Computed values

We ran r²SCAN on C15 Fe₂Np and found that its mean net atomic charge of Np from Bader analysis is 0.73 e and its mean net atomic charge of Fe from Bader analysis is -0.37 e.

We ran r²SCAN+rVV10 on monoclinic AuGeTe in No. 14 and found that its shortest Au–Ge distance is 2.52 Å and its shortest Ge–Te distance is 2.75 Å.

When tetragonal HfLi₂N₂O₂Zr in No. 123 is calculated with r²SCAN, the VB1–VB2 splitting is 0.00 eV.

When monoclinic AgO₆Sr₂W in No. 12 is calculated with r²SCAN, the elastic constant C11 is 155 GPa, the elastic constant C12 is 69.2 GPa, the elastic constant C13 is 74.1 GPa, the elastic constant C22 is 206 GPa, the elastic constant C23 is 110 GPa and the elastic constant C33 is 225 GPa.